DFT results

[r2SCAN+rVV10] glassy MgSiO₃, one Kr atom, at one cell's bottleneck, in a ring of 3 Mg, 2 Si and 5 O atoms, centred 1.49 Å from the nearest atom of the undisturbed glass, closest contact Kr to O 2.55 Å, at the transition state (remark: a learned potential made the glass; bonds of the glass change; one of the path's saddles is unconfirmed, so the barrier may be too low; a lower path may be missing): Bader charge of Kr = -0.04 e, largest displacement of an atom of the glass = 1.59 Å, strain energy of the glass = 1.91 eV, strain energy that stays once the gas is removed = 0.16 eV
[r2SCAN+rVV10] amorphous Nb2O5, one Kr atom, at one cell's bottleneck, in a ring of 6 Nb and 6 O atoms, centred 1.84 Å from the nearest atom of the undisturbed glass, closest contact Kr to O 2.70 Å, at the transition state (remark: a learned potential made the glass): Bader charge of Kr = 0.03 e, largest displacement of an atom of the glass = 0.92 Å, strain energy of the glass = 1.26 eV
[r2SCAN+rVV10] glassy Ta₂O₅, one Kr atom, static geometry at the minimum-energy site of one simulation cell, centre 2.34 Å from the closest atom of the guest-free glass, closest contact Kr···O = 2.70 Å (remark: a learned potential made the glass): Bader charge of Kr = 0.03 e, largest displacement of an atom of the glass = 0.37 Å, strain energy of the glass = 0.43 eV